First-principles data

NiSi2 [Fm-3m], rhodium impurity atoms dissolved, element-rich limits at μ_i = μ_i(pure element) or where a vacancy formation energy reaches zero, other compounds neglected | optB86b-vdW on r2SCAN geometries (remark: the same calculation in r2SCAN missed its lab check; this route is in doubt) | Ni-rich equilibrium activation enthalpy of diffusion via V_Ni, with its most stable site as the zero of energy: 6.69 eV | equilibrium activation energy for diffusion by the Ni vacancy mechanism, relative to its most stable site (Si-rich limit): 4.88 eV
Ni2Al3 [P-3m1], dissolved Au, rich limits set by the pure elements or spontaneous vacancies, ignoring other compounds | RPBE on r2SCAN geometries (remark: the same calculation in r2SCAN missed its lab check; this route is in doubt) | Ni-rich equilibrium activation enthalpy of diffusion via V_Ni, with its most stable site as the zero of energy: 5.06 eV | equilibrium activation energy for diffusion by the Al vacancy mechanism, relative to its most stable site (Ni-rich limit): 2.49 eV | equilibrium activation energy for diffusion by the Ni vacancy mechanism, relative to its most stable site (Al-rich limit): 2.85 eV | Al-rich equilibrium activation enthalpy of diffusion via V_Al, with its most stable site as the zero of energy: 5.25 eV
Ni2Si [Pnma], rhodium impurity atoms dissolved, element-rich limits at μ_i = μ_i(pure element) or where a vacancy formation energy reaches zero, other compounds neglected | PBEsol on r2SCAN geometries (remark: the same calculation in r2SCAN missed its lab check) | Ni-rich equilibrium activation enthalpy of diffusion via V_Ni, with its most stable site as the zero of energy: 2.44 eV | equilibrium activation energy for diffusion by the Ni vacancy mechanism, relative to its most stable site (Si-rich limit): 1.51 eV
Ni3Si [Pm-3m], dissolved V, rich limits set by the pure elements or spontaneous vacancies, ignoring other compounds | PBEsol on r2SCAN geometries (remark: the same calculation in r2SCAN missed its lab check; this route is in doubt) | Ni-rich equilibrium activation enthalpy of diffusion via V_Ni, with its most stable site as the zero of energy: 4.34 eV | equilibrium activation energy for diffusion by the Ni vacancy mechanism, relative to its most stable site (Si-rich limit): 1.96 eV